When the etch step (*O)2Si(CH3)2 + HF(g) + HF(g) → (*O)SiF(CH3)2 + *OH + HF(g) (HF breaking the Si-O back bond, with a second HF as the proton's relay) on a-SiO2 with Si-CH3 species at an areal density of 4.1 nm⁻² (Si site with initial bond lengths Si-O 1.64, 1.65 Å and Si-C 1.84, 1.85 Å, breaking the 1.65 Å bond, 1.45 nm² cell) is calculated with HSE06-D3(BJ)//r²SCAN+rVV10 (remark: r2SCAN+rVV10 missed its lab check on barriers; may include the release of crowding strain; one patch of a glass that a learned potential made; one site of one small amorphous model), the E_a (from the adsorbed state) is 1.12 eV, the ΔE‡ measured from the separated reactants is 0.29 eV, the activation energy of the reverse reaction starting from the adsorbed products is 1.07 eV and the maximum energy increase from any state to any later state along the reaction path, counting desorption is 1.14 eV. We ran RPBE//r²SCAN+rVV10 on the etch step (*Si)2(*SiF)SiF + H2O(g) → (*Si)2SiF(OH) + *SiHF (H2O breaking the Si-Si dimer bond) on F/Si(100)-(2×1) with F-Si-Si-F dimers (A_cell = 1.18 nm²) (remark: r2SCAN+rVV10 missed its lab check on barriers) and found that its E_a (from the adsorbed state) is 1.17 eV, its ΔE‡ measured from the separated reactants is 1.16 eV and its backward activation energy E_a,b is 1.67 eV.